Calculated properties

| Compound | Space group | Theory | κ_lat along the lowest-conductivity axis (T = 300 K, BTE, r²SCAN) [W/(m·K)] | Mean ratio of phonon line width to phonon frequency at room temperature (DFT-BTE, r2SCAN) [%] | κ_ph anisotropy ratio (max/min, 300 K, r2SCAN-BTE) | Λ_50 at room temperature (phonon BTE, r2SCAN) [nm] | Directionally averaged lattice thermal conductivity κ_l at room temperature for a monoisotopic composition (Peierls–Boltzmann equation, r2SCAN) [W/(m·K)] | Highest principal lattice thermal conductivity (LTC) at room temperature from an r2SCAN phonon BTE calculation [W/(m·K)] |
|---|---|---|---|---|---|---|---|---|
| Na4BeP2 | R-3m | r2SCAN+rVV10 | 2.24 | 3.3 | 1.43 | 11.2 | 2.88 | 3.20 |